zircon-type O4PSc, (110) facet, 4.7 Å film by DFT (PBE) => ⟨dNN⟩ 1.652 Å, slab thickness d between the centres of the outermost atoms 4.211 Å, closest atom–atom distance 1.543 Å
CdMg2O4Zn (No. 156), (11-20) facet, 5.0 Å film by DFT (PBE) => ⟨dNN⟩ 1.958 Å, slab thickness d between the centres of the outermost atoms 3.760 Å, closest atom–atom distance 1.879 Å
AlGaN4Sc2 (No. 123), (110) facet, 6.5 Å film by DFT (PBEsol) => ⟨dNN⟩ 2.067 Å, slab thickness d between the centres of the outermost atoms 4.365 Å, closest atom–atom distance 1.943 Å
hcp Ru (P63/mmc), (11-20) surface, 6.8 Å film by DFT (PBE) => ⟨dNN⟩ 2.583 Å, slab thickness d between the centres of the outermost atoms 5.206 Å, closest atom–atom distance 2.577 Å